hexagonal SrAgAs (112̄0) (P6₃/mmc) (slab thickness = 6.7 Å) was studied in PET-OMat-S+D3(BJ) (machine-learned potential), where its surface energy γ equals 1.1 J/m2.
B1 SnC (001) (slab thickness = 7.1 Å) was studied in PBEsol, where its surface energy γ equals 0.9 J/m2.
Within r2SCAN, rhombohedral TiNbC₂ (112̄0) (R3̄m) (slab thickness = 7.7 Å) is found to have a work function φ of 3.8 eV.
Within PBEsol, trigonal ScGaAlN₃ (112̄0) (P3m1) (slab thickness = 9.2 Å) (remark: doubtful: it includes the strain energy of another functional's geometry) is found to have a surface energy γ of 2.4 J/m2.